Q: What does r2SCAN meta-GGA give for Bi4Cu4Hf2O8SSe3 in Amm2?
A: The volume is 15 Å³/atom.

Q: What does TASK give for the P_Sb defect in Al7As5Sb2 in I-4m2 (1 in 4)?
A: The calculated widest gap near the Fermi level is 1.866 eV and the calculated gap between filled and empty levels is 1.866 eV.

Q: What does HSE06 hybrid DFT give for the (101) AlHf4Ni surface in P4/mcc (4.1 Å film)?
A: The density of states within about 0.2 eV of the Fermi level is 0.532 states/eV per atom.

Q: What does r²SCAN+SOC give for the Au_Ni defect (3-fold site) in B6Ni12Sr in R-3m (8.33% Au)?
A: The density of states within about 0.4 eV of the Fermi level is 0.469 states/eV per atom.